a-InGaZnO (In:Ga:Zn = 10:1:1), In atom (bonded to 5 O and 1 H; to 6 O without the defect; 2.08 Å from the defect) at an O vacancy holding one H (charge +1; as H on metal; the missing O was bonded to 4 In; nearest metals In at 2.0 Å, In at 2.3 Å, In at 2.6 Å, In at 2.7 Å and Ga at 3.4 Å) by r²SCAN (remark: not checked against measurements; a learned potential made the glass; without the cell's charged background, about 0.2 eV higher per unit of positive charge; with the core hole its sign may differ) → initial-state chemical shift of the In 1s binding energy from its mean in the defect-free film 0.11 eV, defect-induced initial-state shift in the In 1s binding energy of the same atom 0.36 eV
H-transfer step from adsorbed CHCHCHCCCHO to the Rh(211) surface, CHCHCHCCCHO* → CCHCHCCCHO* + H* by RPBE//rev-vdW-DF2 (remark: not checked against measurements) → energy of reaction with all species adsorbed separately -0.39 eV
zinc-blende GaP, substitutional zinc impurity at the gallium site by r2SCAN with HSE06 band edges + a hydrogenic model with r2SCAN's band mass (remark: this method missed its lab check) → ε(-/0) − Ev 0.06 eV, Ec − ε(-/0) 2.20 eV [experiment: GaP (F-43m): defect level above the valence band = 69.7 meV, or 0.0697 eV (for Zn, acceptor), defect level above the valence band = 70 meV (for Zn, acceptor, isolated, approximate)]
amorphous InGaZnO4 with 6.9 OH groups/nm², Cl atom (in Cl3Ti; bonded to Ti; one of 2 alike) of the adsorbed product of the step O-H* + TiCl4 → O-TiCl3* + HCl, coverage 0.86 per nm² by PBEsol ΔSCF on r2SCAN+rVV10 geometries (remark: its lab check passed, but had no case like this; one small patch, and a learned potential made the glass; the surface is metastable, as it has a lower form; the product may have lower forms) → Cl 2p3/2 XPS binding energy referred to the vacuum level of the surface before adsorption and calibrated to a single measured peak 203.41 eV
SiHCl3 on the 0.5 ML threefold-O (2×1) precovered W(110) surface, coverage 0.88 per nm², reacted: split into SiHCl2 (on O) and Cl (on W), 1 Si-Cl bond opened by rev-vdW-DF2 (remark: not checked against measurements; other products may be lower) → adsorption energy of the reacted state relative to the gas-phase molecule (negative if exothermic) -1.40 eV
hexagonal Ru (P6_3/mmc), 1/3[-12-10](10-10) slip, under 2% tensile biaxial strain in the plane by r²SCAN (remark: not checked against measurements) → γ_usf, relaxed parallel as well as perpendicular to the slip plane 1196 mJ/m², fraction of the full slip at which the generalized stacking fault energy peaks, also relaxed laterally 0.34
brookite TiO2 with 1 Al for Ti and 1 P for Ti in 8 formula units, lowest arrangement found, stress-free, space group P1 by HSE06 on r2SCAN+rVV10 geometries (remark: not checked against measurements; the brookite cell is partly reconstructed; the brookite cell's phonons weren't tested) → calculated Eg 4.01 eV
wurtzite GaN with 4.17% Sr and 4.17% Sn on the cation sublattice, stress-free, one quasi-random Ga44Sr2Sn2N48 cell, single domain by r2SCAN+rVV10 (remark: not checked against measurements) → piezoelectric coefficient e33 0.84 C/m², piezoelectric coefficient e31 -0.43 C/m², piezoelectric coefficient e15 -0.34 C/m², e31,f -0.67 C/m²
TeO(OH)⁺ → Te(OH)⁺ + O (gas phase) by ωB97M-V//ωB97X-D3(BJ) (remark: not checked against measurements) → dissociation energy (T = 0 K) 3.52 eV
clean AlN(10-10) slab, Si atom (bonded to 3 C and Cl) of intact adsorbed SiMe3Cl, coverage 1.08 per nm² by PBEsol ΔSCF on r2SCAN+rVV10 geometries (remark: its lab check passed, but had no case like this; at best metastable, as a reacted form is lower) → Si 2p3/2 XPS binding energy referred to the vacuum level of the surface before adsorption and calibrated to a single measured peak 106.76 eV
m-O2Zr, boron interstitial by DD-RSH-CAM (remark: a lower state may be missing; this method missed its lab check) → ε(+/3+) − Ev 4.75 eV, Ec − ε(+/3+) 1.54 eV, ε(-/+) − Ev 5.52 eV, Ec − ε(-/+) 0.77 eV
aqueous complexation reaction [Cr(H2O)6]3+ + NH2OH = [Cr(NH2OH)(H2O)5]3+ + H2O, ligand, in any protonation state: hydroxylamine by r2SCAN-D4/SMD//B3LYP-D4 with 12 explicit outer waters (remark: the same calculation in ωB97M-V/SMD missed its lab check; the method's mean absolute error on like measurements is 1.9 log units) → log₁₀ K_bind (25 °C) 5.0
gaseous SiMe2(iBu), name: isobutyldimethylsilicon by binary-encounter-Bethe (BEB) theory on Hartree-Fock orbitals with an ωB97M-V threshold (remark: not checked against measurements) → σ_max (total electron-impact ionization) 20.1 Å², electron energy E_max at peak ionization cross section 70 eV
H-transfer step from adsorbed CH3NH2 to the Mo(110) surface, CH3NH2* → CH3NH* + H* by r2SCAN+rVV10//rev-vdW-DF2 (remark: not checked against measurements) → energy of reaction with all species adsorbed separately -0.88 eV
isolated Li⁰–Y⁰ atom pair, lowest electronic state found, spin-unrestricted by scalar-relativistic r2SCAN → N↑ − N↓ at 0.35 Å separation 4, N↑ − N↓ at 0.4 Å separation 4, N↑ − N↓ at 0.45 Å separation 2, N↑ − N↓ at 0.5 Å separation 2, N↑ − N↓ at 0.6 Å separation 2, N↑ − N↓ at 0.7 Å separation 2
gas-phase reaction Ni(PF3)4 → Ni(PF3)3 + PF3 by a collision-limit estimate on CCSD(T)//PBE0-D3(BJ) with Lindemann falloff (remark: not checked against measurements) → log₁₀ kub (s⁻¹), upper bound at T = 300 °C and p(N2) = 100 Pa 5.8
NaCl-type GaN with 12.5% Zn and 12.5% Si substitution on the cation sublattice, stress-free, one quasi-random Ga36Zn6Si6N48 cell by r²SCAN (remark: not checked against measurements) → lattice constant a 4.202 Å
beta-N4Si3, substitutional hydrogen impurity at the nitrogen site, 2c (on the threefold axis) N site, charge +2, no free-carrier scattering, 1e20 defects/cm³, averaged over directions by PBEsol (partly with r2SCAN force constants) + T-matrix and Boltzmann transport (remark: the same calculation in r2SCAN missed its lab check on dopants that give free carriers; this method makes the pure crystal's conductivity far too high; rough, as a distortion around the defect is nearly unstable) → phonon thermal conductivity at 300 K with the defect's mass mismatch but unchanged force constants 153 W m⁻¹ K⁻¹
(101) face of α-cristobalite (SiO2) bearing 4.9 single silanol groups per square nanometer, reaction O-H* + RuO4 → O-RuO3(OH)*, 1.63 nm² cell, gas at 10 Pa by transition-state theory on optB88-vdW//r2SCAN+rVV10 (remark: r2SCAN+rVV10 missed its lab check on sticking probabilities) → activation energy for reaction out of the adsorbed state from the Arrhenius equation at 250 °C 1.16 eV, common logarithm of the forward reaction rate coefficient (per second, from the adsorbed state) at 250 °C 0.6, log10 of the backward rate constant (s⁻¹) at 250 °C 11.0, base-10 logarithm of the per-site forward rate in s⁻¹ at 250 °C, assuming no reverse reaction -6.7
Pd(100) with one Pd atom 1.9 Å below the surface replaced by F by rev-vdW-DF2 (remark: this method missed its lab check on pure metals; metastable, as the impurity lies over 1 eV lower away from the site) → energy to replace one palladium atom with fluorine, referred to gaseous HF less half a molecule of H2 and to solid palladium 2.70 eV, seg. energy (ref. like site at depth 3.9 Å, negative favors this site) 0.06 eV
the gas-phase ion-pair formation e⁻ + ZrCl3(StBu) → ZrCl3⁻ + StBu⁺ (rearranged) + e⁻ by B2GP-PLYP-D3(BJ)//ωB97X-D3(BJ) (remark: not checked against measurements; a ground state's spin is unsure; spin-contaminated) → thermodynamic threshold (T = 0 K) 8.84 eV
gas-phase dissociative ionization e⁻ + Hf(NMe2)2(OH) → Hf(NMe2)(OH) + NMe2⁺ + 2 e⁻ by B2GP-PLYP-D3(BJ)//ωB97X-D3(BJ) (remark: not checked against measurements; a ground state's spin is unsure; the ion is taken intact, though it has a lower isomer) → thermodynamic threshold (T = 0 K) 12.58 eV
Si0.5Ge0.5(100)-2×1 with one H saturating the dangling bond of each dimer atom, etch step (*GeH)(*Si)2SiF + HF(g) → (*Si)2SiF2 + *GeH2 (HF breaking the Si-Ge dimer bond), at the Si that starts bonded to F at 1.62, Si at 2.35, Si at 2.36 and Ge at 2.46 Å, whose 2.46 Å bond breaks, 1.22 nm² cell by r2SCAN+rVV10 (remark: its k-points omit Γ, so the gap may be too wide; one random arrangement of the alloy) → calculated energy gap Eg of the thin slab with its surface states prior to the reaction 1.61 eV, calculated gap between the highest occupied and lowest unoccupied levels of the thin slab at the TS, including surface states 1.56 eV, calculated electronic gap of the thin slab model with surface-bound products, counting surface states 1.72 eV
orthorhombic Al4Ba7Ge9 (Fmm2), r2SCAN structure, axes c < a < b by HSE06 + Boltzmann transport with a constant relaxation time (remark: the same calculation in r2SCAN missed its lab check on Hall coefficients for a constant mean free path; so anisotropic that a polycrystal's value can lie far from the mean) → ordinary RH at 295 K (H ∥ a, low-field limit, negative if electron-like) 5.93 ×10⁻¹⁰ m³/C, ordinary Hall effect (OHE) coefficient in a weak b-axis magnetic field at 295 K (negative for electrons) 1.99 ×10⁻¹⁰ m³/C, normal Hall coefficient at 295 K in a weak magnetic field parallel to c (negative for n-type conduction) -47.1 ×10⁻¹⁰ m³/C, direction-averaged ordinary low-field Hall coefficient RH at 295 K (negative for electrons) -13.0 ×10⁻¹⁰ m³/C